{"formula": "tetragonal CrAsO4 (chromium arsenate)", "sg": "#109", "xc": "r2SCAN+U", "volume [Å³ per atom]": 9.6}
{"formula": "orthorhombic InPdF5", "sg": "#52", "xc": "r²SCAN", "volume [Å³ per atom]": 14.1}
{"formula": "tetragonal FeLuC", "sg": "#131", "case": "double counting: fixed, bands: r2scan, kelvin: 600", "xc": "r2SCAN+DMFT at 600 K with a fixed double counting, paramagnetic", "paramagnet's gap by DMFT [eV]": 0.0, "paramagnet's largest lasting local moment along one axis by DMFT [μB]": 0.85, "largest instantaneous local moment along one axis by DMFT [μB]": 1.87}
{"formula": "rhombohedral Y2CaK2Te5", "sg": "#160", "xc": "HSE", "calculated band gap [eV]": 1.31}
{"formula": "orthorhombic FeZr3C", "sg": "#63", "xc": "r²SCAN", "magnetic moment [μB per atom]": 0.00}
{"formula": "YAgTa2Te6", "sg": "P63/mcm", "xc": "r2SCAN+rVV10", "density [g/cm³]": 7.72, "energy above competing phases [meV/atom]": 285, "cohesive energy [eV/atom]": 4.33, "states at Fermi level [per eV per atom]": 0.47}
{"formula": "hexagonal Co2TaAs3", "sg": "#174", "xc": "r2SCAN+rVV10", "remark": "the magnetic order is undecided", "largest atomic moment [μB]": 0.54, "magnetisation [T]": 0.00, "size of the spin polarisation at Fermi level [%]": 0.00, "lead of parallel spins over the best other order [meV per magnetic atom]": -1}
{"formula": "hexagonal Al3OsTh2", "sg": "#194", "xc": "r²SCAN", "density [g/cm³]": 10.04, "energy above competing phases [meV/atom]": 28, "cohesive energy [eV/atom]": 5.64, "states at Fermi level [per eV per atom]": 0.64}
{"formula": "monoclinic ZnHg2S3", "sg": "#9", "xc": "r2SCAN+rVV10", "magnetic moment [μB per atom]": 0.00}
{"formula": "FeV2O4", "sg": "Fd-3m", "case": "(001) surface", "xc": "r2SCAN+rVV10", "remark": "may be polar", "surface energy [J/m²]": 1.60}
{"formula": "monoclinic WZrS5", "sg": "#7", "xc": "r2SCAN+rVV10", "volume [Å³ per atom]": 20.2}
{"formula": "trigonal MnBr2 (manganese bromide)", "sg": "#147", "xc": "r2SCANh", "magnetic moment [μB per atom]": 1.19}